When GeO8Zr3 in I-42m is calculated with r2SCANh, the theoretical minimum direct energy gap is 5.675 eV. When Ti3SnN2 in P63/mmc is calculated with rev-vdW-DF2 (remark: doubtful: it includes the strain energy of another functional's geometry), the enthalpy of formation is -1.43 eV/atom. We ran HSE12s on intermetallic LaAuGa6 in P4/mmm (15 GPa) and found that its lowest q = 0 optical phonon frequency ν_opt (minus sign if imaginary) is 40.18 cm^-1. When intermetallic MgTaIr2 in I4/mmm is calculated with r2SCAN+SOC, the enthalpy of formation is -0.66 eV/atom. We ran PBEsol+D3(BJ)+U on MgHg2Zn2Se5 in Imm2 and found that its volume per atom is 24.7 Å^3/atom. When B3InP3Sb in P3m1 is calculated with PBEsol, the enthalpy of formation is 0.15 eV/atom. We ran vdW-DF-cx on palladium germanide (Pd3Ge) in I4/mcm and found that its theoretical E_gap is 0.00 eV. When magnesium copper zinc selenide (MgCuZn2Se4) in I-42m is calculated with MACE-MPA-0 (machine-learned potential), the G_H is 17.54 GPa, the Hill-averaged Young's modulus is 47.03 GPa, the C11 is 61.17 GPa, the C12 is 41.37 GPa, the C13 is 42.67 GPa and the C33 is 68.30 GPa. When Ca5Se4Te in Immm is calculated with r2SCAN (remark: without LO-TO splitting), the highest Γ-point phonon frequency is 242 cm^-1. We ran r2SCAN+SOC on HgCPN in P21/m (remark: doubtful: it includes the strain energy of another functional's geometry) and found that its mixing energy relative to HgCN2 and HgCP2 in the P21/c structure is -222.7 meV atom⁻¹. When Ti3NbRu4 in Pmmm is calculated with PBEsol, the θ_D from elastic constants is 468.7 K. We ran PBEsol on scandium zinc oxide (Sc2ZnO4) in R3m and found that its C13 is 97.52 GPa, its C33 is 234.4 GPa, its C44 is 54.38 GPa, its Poisson's ratio from the Hill-averaged bulk and shear moduli is 0.341, its longitudinal wave velocity of the polycrystalline aggregate is 7.458 km/s and its polycrystalline shear wave velocity is 3.666 km/s. We ran sX-LDA on calcium difluoride (CaF2) in P42/mnm (remark: doubtful: it includes the strain energy of another functional's geometry) and found that its total energy relative to the CaF₂-type structure is 106.5 meV atom⁻¹. We ran TASK on CuGaSe4Si in I-4 and found that its electron band mass is 0.35 m₀. We ran MACE-MPA-0 (machine-learned potential) on intermetallic Hf4PtCo in P4/mmm and found that its G_H is 53.07 GPa, its Hill-averaged Young's modulus is 141.1 GPa, its C11 is 207.9 GPa, its C12 is 82.49 GPa, its C13 is 117.8 GPa and its C33 is 193.2 GPa. We ran PBEsol on Cd3S3SeSn in R3m and found that its DOS within ~0.2 eV of E_F is 0.101 states/eV per atom. We ran PBEsol on GdOSe2Te in P4/nmm (sheared by +2.4% between the [100] and [001] axes) and found that its mean nearest-neighbour distance is 2.516 angstrom, its minimum first-shell distance around O is 2.294 angstrom and its longest O bond length in the first coordination shell is 2.298 angstrom. When stannite CdCu2GeTe4 is calculated with r2SCAN+D3(BJ)-ATM+SOC, the volume per atom is 28.3 Å^3/atom. When ordered In0.75Ga0.25 in Pm-3m is calculated with HSE06, the DOS within ~0.2 eV of E_F is 0.467 states/eV per atom. We ran PBEsol on Heusler AlCo2Nb in Fm-3m (-0.8% isotropic strain within the (001) plane) and found that its lowest q = 0 optical phonon frequency ν_opt (minus sign if imaginary) is 209.8 cm^-1. We ran r2SCAN-L on CGe2Si3 in I-4m2 and found that its enthalpy of formation is 0.29 eV/atom. When CaTlSbBr6 in P312 is calculated with PET-OMAD-S (machine-learned potential), the bulk modulus K is 15 GPa. We ran r2SCAN+D3(BJ)+SOC on scandium gallium aluminum antimonide (ScGa4AlSb6) in P3m1 and found that its theoretical E_gap is 0.40 eV. We ran LDA on intermetallic LaCoGa3 in I4mm and found that its volume per atom is 17.9 Å^3/atom. We ran PBEsol on intermetallic MoCuPt in I4mm and found that its (ρλ)_ab is 8.671 10⁻¹⁶ Ω m², its out-of-plane (c-axis) ρλ product is 14.35 10⁻¹⁶ Ω m², its Poisson's ratio from the Hill-averaged bulk and shear moduli is 0.295, its longitudinal wave velocity of the polycrystalline aggregate is 5.319 km/s, its polycrystalline shear wave velocity is 2.866 km/s and its θ_D from elastic constants is 396.9 K. We ran HSE06 on scandium nickel silicide (ScNi2Si2) in I4/mmm (remark: doubtful: it includes the strain energy of another functional's geometry) and found that its enthalpy of formation is -0.83 eV/atom. When La4Na2OS11Ta2 in P1 (4.5 GPa) is calculated with PBEsol, the volume per atom is 20.4 Å^3/atom. We ran PBEsol on ordered SnS1.5Se0.5 in Ima2 (-3% isotropic strain within the (001) plane) (remark: without LO-TO splitting) and found that its highest Γ-point phonon frequency is 316 cm^-1. When intermetallic PdAuZn in I4mm (+0.75% isotropic strain within the (001) plane) is calculated with HSE12s, the volume per atom is 15.5 Å^3/atom. We ran WC on Pt4Pd3Si in I4/mmm and found that its DOS within ~0.2 eV of E_F is 1.011 states/eV per atom. When As2BiSc6Se3 in C2/m is calculated with HSE06, the theoretical E_gap is 0.00 eV. We ran PBEsol on YFe2GeSi in I4mm (-0.75% biaxial strain in the (001) plane) and found that its (001) out-of-plane strain is 1.074 %.